{"compound": "orthorhombic ordered KLi2Sb0.5As0.5", "space_group": "Pmm2", "system": "+2.25% (001) biaxial strain", "method": "r²SCAN", "median energy of the optical transitions [eV]": 3.912, "energy relative to the unstrained cell [meV/atom]": 3.125, "mean in-plane stress, positive in tension [GPa]": 1.075}
{"compound": "trigonal CaTiN2O8", "space_group": "P-3", "method": "PBEsol", "energy of formation [eV per atom]": -1.31}
{"compound": "tetragonal Sc5PdIn4", "space_group": "P4/mmm", "system": "in the Sc5PdGe4 lattice", "method": "PBEsol", "computed band gap [eV]": 0.00}
{"compound": "orthorhombic BaPbTi2O6", "space_group": "Amm2", "system": "[010] axis strained uniaxially by +2.4%", "method": "PET-OMAD-S (machine-learned potential)", "volume [Å³ per atom]": 12.8}
{"compound": "CaPbTe2", "space_group": "P4/mmm", "method": "HSE06", "elastic constant C33 [GPa]": 98.39, "elastic constant C44 [GPa]": 15.09, "Poisson's ratio (Hill average)": 0.250, "longitudinal speed of sound in a polycrystal [km/s]": 3.454, "transverse speed of sound in a polycrystal [km/s]": 1.995, "elastic Debye temperature [K]": 204.2}
{"compound": "trigonal RhSn4", "space_group": "P3121", "system": "ε_biax = +2% in the (11-20) plane, all other strains zero", "method": "r²SCAN", "mean distance to the nearest neighbour [Å]": 2.792, "shortest distance from Sn to its first shell of neighbours [Å]": 2.752, "longest distance from Sn to its first shell of neighbours [Å]": 3.441}
{"compound": "tetragonal CaAg2Sn2", "space_group": "I4/mmm", "method": "PBEsol", "density of states within about 0.2 eV of the Fermi level [states/eV per atom]": 0.358}
{"compound": "orthorhombic PbSi2Ge3", "space_group": "F222", "method": "PBEsol", "density of states within about 0.4 eV of the Fermi level [states/eV per atom]": 0.111, "energy relative to the C2221 order [meV/atom]": 20.07}